Calculated properties

* Nb3W2Mo2 in R-3m: r²SCAN+SOC (remark: doubtful: it includes the strain energy of another functional's geometry) energy of formation -0.1 eV per atom
* Pt4Ag2Se3S3 in P3m1, no. 156: HSE06 hybrid DFT energy of formation -0.4 eV per atom
* Ba2MoW5Se6 in Pm, no. 6: r2SCAN meta-GGA energy of formation -0.8 eV per atom
* YBiO3 in R-3, no. 148: MS0 energy of formation -2.5 eV per atom
* Mo3S5Te in Cm, no. 8: vdW-DF (remark: doubtful: it includes the strain energy of another functional's geometry) energy of formation -0.8 eV per atom
* magnesium germanium diarsenide in I-42d, no. 122: LAK (remark: doubtful: it includes the strain energy of another functional's geometry) energy of formation -0.3 eV per atom
* Co8Al3Si5 in P1, no. 1: DFT (PBEsol) energy of formation -0.7 eV per atom
* CuSnSb in F-43m: PET-MAD-S 1.6 (machine-learned potential) energy of formation 0.1 eV per atom
* Mg3Ni2In2 in R-3m: rev-vdW-DF2 (remark: doubtful: it includes the strain energy of another functional's geometry) energy of formation -0.2 eV per atom
* MgCdSSe in Pm: HSE06 hybrid DFT energy of formation -1.1 eV per atom
* Pd3AuCu2Sn8 in Pm: r²SCAN+D3(BJ)-ATM (remark: doubtful: it includes the strain energy of another functional's geometry) energy of formation -0.2 eV per atom
* Te4BiAs3Cl4 in Cm, no. 8: r²SCAN+D3(BJ) energy of formation -0.5 eV per atom
* HfZrSi2O8 in I-4, no. 82: MACE-MPA-0 (machine-learned potential) energy of formation -3.2 eV per atom
* LaTiPt2Zn in I-4m2, no. 119: HSE06 hybrid DFT (remark: doubtful: it includes the strain energy of another functional's geometry) energy of formation -0.9 eV per atom
* Ti4C2AsP in P-6m2, no. 187: PET-OMat-S (machine-learned potential) energy of formation -1.0 eV per atom
* Pt3PdNi4 in P4mm, no. 99: optB88-vdW (remark: doubtful: it includes the strain energy of another functional's geometry) energy of formation 0.0 eV per atom
* Mg3NiIn3Ge2 in P-62m, no. 189: DFT (PBEsol) energy of formation -0.1 eV per atom
* SnSiS2Te2 in P21: DFT-LDA energy of formation -0.3 eV per atom
* CaPdGa2Ge in I4mm: PBEsol+SOC (remark: doubtful: it includes the strain energy of another functional's geometry) energy of formation -0.6 eV per atom
* ScPd6Ga2 in C2/m, no. 12: rev-vdW-DF2 (remark: doubtful: it includes the strain energy of another functional's geometry) energy of formation -0.7 eV per atom
* yttrium orthoscandate in Pmn21, no. 31: DFT-LDA (remark: doubtful: it includes the strain energy of another functional's geometry) energy of formation -3.8 eV per atom
* SnGeO4 in Pmmm, no. 47: MACE-MPA-0+D3(BJ) (machine-learned potential) energy of formation -1.8 eV per atom
* AuSnBi in F-43m, no. 216: HSE06 hybrid DFT (remark: doubtful: it includes the strain energy of another functional's geometry) energy of formation 0.0 eV per atom
* Ta3V3Si2 in R32, no. 155: rev-vdW-DF2 energy of formation -0.3 eV per atom